* MgYPt6 [No. 123], neutral Y antisite on the Pt site (next to 4 Mg and 8 Pt), supercell of 32 atoms: PBEsol density of states N(E) averaged over approximately EF ± 0.4 eV 0.606 states/eV per atom
* AuAl [No. 62], substitutional Fe impurity at the Au site, 25% Fe substitution: LDA density of states N(E) averaged over approximately EF ± 0.4 eV 0.478 states/eV per atom, near-EF spin polarization -40.94 %, total magnetization of the cell 1.362 μB, maximum local spin moment 1.486 μB
* CaRh3O4 [No. 223], neutral Ca antisite on the Rh site, supercell of 32 atoms: PBEsol density of states N(E) averaged over approximately EF ± 0.4 eV 0.784 states/eV per atom
* MgY2Ga2 [No. 127], neutral Mg vacancy, supercell of 30 atoms: PBEsol density of states N(E) averaged over approximately EF ± 0.4 eV 0.770 states/eV per atom